Simulation summary

[rev-vdW-DF2] PF3 adlayer on the Si-terminated RhSi(011) surface (MnP-type structure, axes b < a < c), 1.58 nm² cell: work function (4.4 per nm²) = 5.37 eV, mean Bader charge per adsorbate (4.4 per nm²) = 0.01 e, work function (5.1 per nm²) = 5.37 eV, mean Bader charge per adsorbate (5.1 per nm²) = 0.02 e
[harmonic transition-state theory on RPBE//rev-vdW-DF2] SiBr2* → SiBr* + Br* on C49 TiSi2(021) (Si-terminated, a < c < b setting) (remark: the surface itself rearranges): log10 of the forward rate constant in s⁻¹ (200 °C) = 7.7, log10 of the forward rate constant in s⁻¹ (300 °C) = 8.6, log10 of the forward rate constant in s⁻¹ (400 °C) = 9.2, log10 of the backward rate constant in s⁻¹ (300 °C, per site at unit coverages) = 2.7, log10 of the reaction probability per collision from the gas (300 °C) = 0.0